Computed values

* hexagonal CdBr2 (cadmium bromide) (P63mc, No. 186), sheet, 4-layer slab: HSE06+D3 (remark: doubtful: two programs disagree under rVV10) hole mass (harmonic mean over directions) 1.780 m_e
* monoclinic AuBa2N2 (C2/c, No. 15): vdW-DF3-opt1 (remark: doubtful: it includes the strain energy of another functional's geometry) formation energy -0.72 eV/atom
* MnP-type FeAs (Pnma), (001) surface, 11.8 Å film: DFT-r2SCAN (remark: not the ground state) density of states within about 0.2 eV of the Fermi level 0.586 states/eV per atom, spin polarisation near the Fermi level -29.11 %, largest spin moment on one atom 2.458 μB
* La3Cu4Al4 (I-42m), Ni substituting for Cu, 1 in 12: r²SCAN+rVV10 density of states within about 0.4 eV of the Fermi level 0.564 states/eV per atom
* tetragonal Sn2In(001) slab (I4/mmm, No. 139), d_slab = 14.7 Å: TM (remark: doubtful: the cell isn't fully relaxed) theoretical band gap 0.00 eV
* CuNiSr2, (10-10) film, roughly 7 angstroms thick, using the ordered phase's crystallographic axes: DFT-HSE06 theoretical band gap 0.00 eV
* orthorhombic Cd3S2Te(010) slab (Fdd2, No. 43), d_slab = 19.2 Å: DFT (LDA) (remark: doubtful: it includes the strain energy of another functional's geometry) surface energy 0.40 J/m2
* Ge2Sb4Se3Te5 (Cm), As substituting for Te (site 5 of 5), 1 in 15: mBEEF theoretical widest gap near the Fermi level 0.336 eV, theoretical gap between filled and empty levels 0.000 eV
* In2GaAlAs4 (P3m1), Si substituting for Al, 1 in 4: DFT-r2SCAN substitution energy 1.90 eV
* ZrSc2Mg2, (001) film, film thickness ~11 Å, plane indexed on the ordered lattice, Li replacing the outermost Mg atoms: MVS density of states within about 0.2 eV of the Fermi level 0.951 states/eV per atom
* Pb2SnSTe2 (P3m1), (11-20) surface, 11.0 Å film: DFT-HSE06 electron affinity 3.77 eV
* triclinic ordered PtS0.75Se0.75Te0.5 (P1, No. 1), Te-site As (site 1 of 2), 1 out of 4: r²SCAN+D3(BJ)+SOC density of states within about 0.4 eV of the Fermi level 0.256 states/eV per atom
* cubic FeMoTa2(110) slab (Fm-3m, No. 225), d_slab = 4.4 Å: MGGAC theoretical band gap 0.00 eV
* hexagonal LiBC (lithium borocarbide) (P63/mmc, No. 194): DFT-PBEsol theoretical smallest direct gap 1.341 eV
* Zr3RhNi2Ga3 (P-62m), (10-10) surface, 12.0 Å film: MACE-MPA-0 (machine-learned potential) surface energy 1.93 J/m2
* tetragonal NbTiZr2N4 (P4mm, No. 99): DFT-r2SCAN formation energy -1.70 eV/atom
* monoclinic InTlK2O4 (P2/m, No. 10), Tl-site Ga, 1 out of 6: DD-r²SCANH theoretical widest gap near the Fermi level 3.641 eV, theoretical gap between filled and empty levels 3.641 eV
* TaRu2In (P4/mmm), (110) surface, 9.0 Å film: DFT-PBEsol theoretical band gap 0.00 eV
* monoclinic Be5MnTe6 (Cm, No. 8): DFT-PBEsol Poisson's ratio (Hill average) 0.268, longitudinal speed of sound in a polycrystal 4.367 km/s, transverse speed of sound in a polycrystal 2.459 km/s, elastic Debye temperature 285.5 K
* Ag2HfCl6, neutral Ag vacancy in a sheet, 36-atom cell, from the pure elements: BEEF-vdW (remark: doubtful: it includes the strain energy of another functional's geometry) formation energy 0.97 eV
* Hf3Zr3Ti2N8 (Cm), neutral N vacancy (next to 2 Ti and 4 Zr), 48-atom cell: v2-sregTM density of states within about 0.4 eV of the Fermi level 0.377 states/eV per atom
* orthorhombic Hg2AgBS4 (Pmn21, No. 31), Hg-site Tl, 1 out of 8: SevenNet-0 (machine-learned potential) substitution energy -0.11 eV
* Ta5Se2, neutral Se vacancy in a sheet, cell size N_atoms = 28: DFT-r2SCAN density of states within about 0.4 eV of the Fermi level 0.585 states/eV per atom
* Y2TeSe (P63/mmc), (11-20) surface, 8.2 Å film: DFT-r2SCAN (remark: doubtful: it includes the strain energy of another functional's geometry) surface energy 0.91 J/m2
* cubic InCu4Sb (F-43m, No. 216): DFT-r2SCAN lattice constant a 7.168 Å
* pyrite-type SiN2(001) slab, d_slab = 11.1 Å: DFT-HSE06 ionization potential 6.67 eV
* MgZr3N (Pmmm), O substituting for N, 1 in 6: DFT-HSE06 substitution energy -1.40 eV
* Au4CuGa (Cmmm): AM05 (remark: doubtful: it includes the strain energy of another functional's geometry) formation energy -0.11 eV/atom
* MgGeP2 (I-42d), Nb substituting for Ge, 1 in 8: LDA+U net spin moment of the cell 0.940 μB, largest spin moment on one atom 0.514 μB
* In5As4Sb (Imm2), (100) surface, 8.7 Å film: optB86b-vdW ionization potential 4.94 eV
* V5RhPt4 (P4/mmm): DFT-r2SCAN formation energy -0.57 eV/atom
* MnFe2Ni3 (C2/m): DFT-PBEsol (remark: doubtful; without LO-TO splitting) highest zone-center phonon 297 cm-1